Calculated properties

When an ordered monolayer of the carboxylic acid C7HF5O2 (R-COOH → RCOO* + ½ H2, R = pentafluorophenyl) on bare W(110) (3.54 molecules per nm², 2 per cell) is calculated with r2SCAN+rVV10 on rev-vdW-DF2 geometries (remark: not checked against measurements; a carboxylate has bent over, and binds through its carbon too), the energy change per molecule on reaction of the gas with the uncoated surface (negative if energy is released) is -2.86 eV.
When the aqueous cleavage of the Ge-Ge bond of GeH2(GeH3)-GeH3 (a cluster model of germanium) by OH⁻ (2 further explicit waters, etchant at 1 mol/L, direct path with no adduct) is calculated with ωB97M-V/SMD//B3LYP-D4 (remark: this method missed its lab check; ωB97M-V's barriers for Ge and SiGe are far above those from measured etch rates), the gas-phase electronic contribution to ΔG‡ at 25 °C is -29.3 kJ mol⁻¹, the implicit-solvent correction to the activation free energy at 25 °C is 93.1 kJ mol⁻¹, the vibrational zero-point term in the activation Gibbs energy at T = 25 °C is -8.7 kJ mol⁻¹, the ΔH_therm contribution to ΔG‡(25 °C) is 3.1 kJ mol⁻¹ and the entropic barrier −TΔS‡ at 25 °C is 38.7 kJ mol⁻¹.
When an O atom (bonded to 2 Ga and 1 Zn; 3.29 Å from the defect) at interstitial H (charge -1; as H on metal; nearest metals Ga at 1.6 Å, Zn at 1.8 Å, Ga at 2.8 Å, Ga at 2.9 Å and Ga at 3.0 Å) in amorphous In-Ga-Zn oxide (In:Ga:Zn = 1:4:1) is calculated with LAK on r2SCAN geometries (remark: such values missed their lab check; a learned potential made the glass; usually not the lowest form at this charge), the ¹⁷O C_Q is 4.57 MHz.
We ran r2SCAN+rVV10 on a cluster of 3 Nb atoms on the bare TiC(100) surface (remark: this method missed its lab check; reactions weren't searched for, so a lower one may exist) and found that its energy difference E(surface bonds broken) − E(lowest intact form) is -0.17 eV.
We ran HSE06-D3(BJ)//r2SCAN+rVV10 with a ωB97M-V cluster correction on the reaction O-SiH3* + tBuOH → O-SiH2(OtBu)* + H2 (co-reactant's ligand exchange; following O-H* + SiH3(NiPr2) → O-SiH3* + HNiPr2; the grafted Si is bonded to one O of the surface) on hydroxylated α-cristobalite SiO₂(101) (single silanols, 4.9 OH/nm²) (1.63 nm² cell) (remark: r2SCAN+rVV10 missed its lab check on barriers; a higher saddle may lie on the way) and found that its transition-state energy above the adsorbed reactants is 1.79 eV, its E_TS relative to the separated reactants is 0.84 eV and its E(TS) − E(adsorbed products) is 2.23 eV.
When an In atom (bonded to 6 O at 2.08 to 2.41 Å) in amorphous InGaZnO_x (In/Ga/Zn molar ratio 2/1/3) (defect-free, quenched sample 5) is calculated with LAK on r2SCAN geometries (remark: such values missed their lab check, which had only other elements; a learned potential made the glass), the indium-115 quadrupolar coupling C_Q is 180 MHz.
When the band of the bend of CH bonded to two C and Ru (the 2nd highest in wavenumber of 6 such; one mode per cell) at the reacting site after the step RuCp2 → Ru(C5H5)* + C5H5* on Ir(111), with a quarter layer of O in fcc hollows (2×2) (1.0 nm² cell) is calculated with rev-vdW-DF2 (remark: such values missed their lab check in r2SCAN+rVV10; the product may have lower forms), the harmonic frequency ω is 1234 cm⁻¹.
When Ru on the Ga site in ordered Ga₀.₈₇₅Al₀.₁₂₅As [F-43m] (an ordered alloy, on the 4a site with 4 As neighbours at a mean 2.46 Å) is calculated with HSE06, the d_min(Ru–As), q = +1 is 2.37 Å, the Δr(Ru) from the lattice site, q = +1 is 0.05 Å, the d_min(Ru–As), q = 0 is 2.37 Å, the Δr(Ru) from the lattice site, q = 0 is 0.03 Å, the d_min(Ru–As), q = -1 is 2.35 Å and the Δr(Ru) from the lattice site, q = -1 is 0.20 Å.
We ran DD-RSH-CAM on Mo on Al's site in rhombohedral LaAlO3 [R-3c] (remark: less sure for a partly filled d or f shell; r2SCAN misplaces the host's 4f levels; the host's gap may be too wide) and found that its (2+/3+) charge transition level above the VBM is 2.52 eV, its (2+/3+) charge transition level below the CBM is 3.90 eV, its (1+/2+) charge transition level above the VBM is 3.16 eV, its (1+/2+) charge transition level below the CBM is 3.26 eV, its (0/1+) charge transition level above the VBM is 3.83 eV and its (0/1+) charge transition level below the CBM is 2.59 eV.
When the reaction RuF5* → RuF4* + F* on Ru/Si-terminated CsCl-type RuSi(110) precovered with 7.2 CH3 per nm² (0.97 nm² cell) is calculated with harmonic transition-state theory on rev-vdW-DF2 (remark: this method missed its lab check on clean surfaces' barriers; the saddle has no imaginary mode on a rigid slab; the surface itself rearranges; the layer rearranges into a higher form than its reference, and a lower one may exist; the saddle is mainly another motion than the bond's breaking; may be too fast, as any rise to the separated fragments isn't counted), the log10(reaction probability per collision from the gas) at 300 °C, site blocking by the layer ignored is 0.0.
We ran PBE0-D3(BJ)//ωB97X-D3(BJ) on gaseous FeI2(CO)3 (name: tricarbonyldiiodoiron) (remark: not checked against measurements; a ground state's spin is unsure; this method's vertical and adiabatic electronic energies are in an impossible order, so at least one is poor) and found that its vertical ionization energy is 8.21 eV.
When an anatase TiO₂/SiO₂ (001) superlattice (1 and 1 cation planes in turn, stress-free, space group I-4m2, the ideal anatase cell's axes a ≤ b) is calculated with LDA (remark: the same calculation in r2SCAN+rVV10 missed its lab check), the relative contribution of the soft mode to the lattice dielectric constant along a is 0.43 and the ratio of the soft-mode dielectric strength to the ionic permittivity along b is 0.43.
When one Cl2 molecule in SiO₂ (amorphous, Si:OH = 6:1, model formula Si₃₆O₇₅H₆) (at one cell's lowest site, centred 2.95 Å from the nearest atom of the undisturbed glass, closest contact Cl to O 2.91 Å) is calculated with rev-vdW-DF2 on r2SCAN+rVV10 geometries (remark: not checked against measurements; the glass is a bond-switching model), the solution energy (relative to the free gas, negative if bound) is -0.25 eV.
We ran HSE06 at r2SCAN's lattice on a pair made of Si on the Y site and N on the O site in cubic yttrium oxide (charge +1, C1 symmetry) and found that its average distance between the defect Si atom and 3 neighboring O atoms is 1.685 Å and its nitrogen–silicon bond distance in the defect center is 1.782 Å.
We ran r2SCAN with semicore states on an O atom (bonded to 3 In at 2.09 to 2.10 Å) in amorphous indium-gallium oxide (3:1 In:Ga) (defect-free, quenched sample 7) (remark: such values missed their lab check; a learned potential made the glass) and found that its ¹⁷O C_Q is 3.64 MHz.
When the gas-phase proton-transfer reaction WO(NH₂)₃F + NH₃ → WO(NH₂)₄ + HF is calculated with r2SCAN-D4//ωB97X-D3(BJ) (remark: the same calculation in ωB97M-V missed its lab check on transition metals' reaction enthalpies), the enthalpy of reaction at 298 K is 119.5 kJ mol⁻¹.